Simulation summary

an isolated pair of neutral F and Zr atoms, lowest electronic state found, head-on collision, by centre-of-mass energy | scalar-relativistic PBE0 (remark: not checked against measurements) | minimum approach distance at an energy of 1 eV: 1.378 Å | minimum approach distance at an energy of 3 eV: 1.338 Å | minimum approach distance at an energy of 10 eV: 1.236 Å | minimum approach distance at an energy of 30 eV: 1.073 Å | minimum approach distance at an energy of 100 eV: 0.854 Å | minimum approach distance at an energy of 300 eV: 0.660 Å
metal-insulator-metal stack (amorphous Al₂O₃, W(110) electrodes, O excess of 6.2 atoms/nm²), Al atom (bonded to 3 O at 1.79 to 1.93 Å and 2 W at 2.62 to 2.73 Å; 2.1 Å into the amorphous Al2O3 from the electrode's outer plane) in a stack | r2SCAN ΔSCF (remark: atoms' shifts narrowly missed their lab check; one small model of the interface; the stack has a lower, rebuilt form; the oxide's binding energies are probably too high) | Al 2p binding energy relative to the Fermi level, calibrated to one measured line: 73.86 eV
bare W(110), reaction [C2H3O2]* + MoCp2H2 → H* + [C2H3O2]MoH(C5H5)2* (MoCp2H2 = bis(cyclopentadienyl)dihydridomolybdenum) at a full inhibitor layer of acetic acid (bound by AcOH → C2H3O2* + ½ H2; 7.4 per nm²), less one molecule per cell,, 1.48 nm² cell, gas at 10 Pa | transition-state theory on r2SCAN+rVV10 (remark: not checked against measurements; from a constrained structure, not a true saddle; with estimated vibrations) | base-10 logarithm of the Arrhenius A factor for reaction from the adsorbed precursor state in s⁻¹ at 250 °C: 12.2 | common logarithm of the forward reaction rate coefficient (per second, from the adsorbed state) at 250 °C: -62.2
clean TiSi₂(001) with the C54 structure, reaction Ru(chd)(CO)3 → Ru(CO)3* + chd* (with further changes of bonds; Ru(chd)(CO)3 = tricarbonyl(1,3-cyclohexadiene)ruthenium), surface cell area 1.57 nm² | r2SCAN+rVV10 (remark: this method missed its lab check on barriers; a lower path may exist; other bonds change too; the slab has a lower form) | energy of the transition state with respect to the separated reactants: -2.49 eV
(Si2Ga)≡N• dangling bond near the Si₃N₄/polar GaN interfaces, 1.4 Å into the amorphous Si3N4 from interface 1, the Ga face, (0001), of GaN against Si3N4, total charge +1, reaction: N-H + H on an anion → bare N + H2 | HISS + transition-state theory with a kT/h prefactor (remark: one path at one site in one model; a lower spin state wasn't relaxed; not checked against measurements) | log10 of the ZPE-corrected forward rate constant in s⁻¹ at 125 °C: -53.0 | log10 of the ZPE-corrected forward rate constant in s⁻¹ at 400 °C: -25.8
gaseous Si(O)HBr, name: bromohydridooxosilicon | PBE0-D3(BJ)//ωB97X-D3(BJ) (remark: the ion is at best metastable) | AIE: 10.36 eV
the gas-phase ion-pair formation e⁻ + RuFCl2 → RuFCl⁺ + Cl⁻ + e⁻ | ωB97M-V//ωB97X-D3(BJ) (remark: not checked against measurements) | thermochemical onset at 0 K: 8.86 eV
a free-standing (101) film of 2 cation layers cut from tetragonal (P42/nmc) HfO2, indexed on a 3.6 × 3.6 × 5.2 Å cell, in-plane lattice relaxed, with areas as cut, bare | PBEsol on r2SCAN+rVV10 geometries (remark: not checked against measurements; the film left that phase as it relaxed, and what it became depends on the search) | surface excess energy per unit area relative to the parent crystal, averaged over both sides: 0.805 J/m2 | relative energy with the bulk monoclinic (P21/c) phase set to zero: 696.4 meV per cation | magnitude of the vacuum-level step across the film: 0.00 eV
ZnO (wurtzite), biaxially strained (-2%) (0001) film, coherent polarization reversal through the layered hexagonal phase | r2SCAN+rVV10 (remark: not checked against measurements) | energy barrier for polarization reversal: 385.1 meV per formula unit
the transition state of the gas-phase silylation WOCl4 + SiHCl3 → WO(SiCl3)Cl3 + HCl, singlet path | ωB97X-D3(BJ) | bond-breaking W···Cl distance: 2.64 Å | W–Cl Mayer BO (bond being broken): 0.53 | bond-breaking H···Si distance: 1.74 Å | H–Si Mayer BO (bond being broken): 0.36 | incipient W–Si bond distance: 2.86 Å | MBO(W···Si) for the bond being formed: 0.46
In-Ga-Zn oxide (amorphous, 2:1:2 metal atomic ratio), O atom (bonded to 3 In and 1 Zn; 2.80 Å from the defect) at interstitial H (charge -1; as a hydroxyl; nearest metals Zn at 2.6 Å, In at 2.7 Å, In at 2.7 Å, In at 2.8 Å and Zn at 3.0 Å) | r²SCAN (remark: such values missed their lab check; a learned potential made the glass; metals trap two of the electrons, and in HSE06 such forms are almost never as stable as charge +1; includes a lasting rearrangement of the glass) | ¹⁷O NMR quadrupolar coupling parameter C_Q: 2.74 MHz | quadrupolar asymmetry: 0.37
splitting of CH₂OH⁺ in vacuum into neutral CH₂ and the OH cation, parent molecule: hydroxymethyl radical | ωB97M-V//ωB97X-D3(BJ) (remark: not checked against measurements) | dissociation energy at 0 K: 10.06 eV